| formula | system | method | remark | thermodynamically stable charge state with EF at the valence band maximum of amorphous In3GaZn2O8 [e] | thermodynamically stable charge state for EF at the a-In3GaZn2O8 CBM [e] |
|---|---|---|---|---|---|
| O vacancy with added N near the amorphous Al2O3/amorphous In3GaZn2O8 interface | distance from interface 1 into the amorphous Al2O3: 5.2 Å | TASK | one site in one model; shallow levels aren't counted | 1 | -1 |